Simulation summary

1. CdSc4Hf(AsO4)6 in Cm: r²SCAN rigidity modulus 69 GPa, modulus of elasticity in tension 181 GPa
2. SrSc2Te4 in Pnma: r2SCAN+rVV10 rigidity modulus 26 GPa, modulus of elasticity in tension 67 GPa
3. NiGaSi in F-43m: r²SCAN rigidity modulus 52 GPa, modulus of elasticity in tension 139 GPa
4. Cs2Au2SnS4 in Fddd: r2SCAN+rVV10 rigidity modulus 9 GPa, modulus of elasticity in tension 23 GPa
5. Ni(NO3)2 in P-1: r2SCAN+U+rVV10 rigidity modulus 11 GPa, modulus of elasticity in tension 30 GPa
6. KTa8C4Se8 in P-3m1: r²SCAN rigidity modulus 25 GPa, modulus of elasticity in tension 63 GPa
7. TaNbS3 in Cm: r²SCAN rigidity modulus 66 GPa, modulus of elasticity in tension 162 GPa
8. Hf2Ti2Nb2CdB10O2 in P-6m2: r²SCAN rigidity modulus 100 GPa, modulus of elasticity in tension 249 GPa